Calculations on a thin film exposing the (10-10) face of HfNbCSn (≈8 Å thick, Sn → Pb substitution at the outermost Sn sites) with DFT (LDA) yield a mean density of states in a window of roughly ±0.2 eV centred on E_F of 0.741 states/eV per atom.
With DFT-PBEsol, we obtain for Co substituting for Pd (next to 8 Pd, 2 Pt and 2 Rh) in RhPtPd6 [P4/mmm] (1 in 24) an a-axis lattice constant of 3.856 Å, a unit-cell parameter c of 7.730 Å, an average bond length at the dopant site (12 nearest neighbors) of 2.690 Å and a change in cell volume per atom of -0.598 %.
Calculations on the neutral O vacancy (4-fold site) in Na2Li2IrO4 [C2/m] (vs. pure elements, 27 atoms/cell) with DFT-HSE06 (remark: doubtful: it includes the strain energy of another functional's geometry) yield an E_form of 3.62 eV.
With rev-vdW-DF2, we obtain for the (10-10) surface of Sc6AgTe2 [P-62m] (6.7 Å film) a calculated E_gap of 0.00 eV.